Calculated properties

formula, space group, case, method, result
CuHgZnGaTe4, I-4, temperature: 300, r²SCAN, lattice thermal conductivity along c at 300 K by the Boltzmann equation in r2SCAN 2.19 W/(m K)
NbO2I, Ama2, -, r2SCAN+rVV10, formation energy -2.18 eV per atom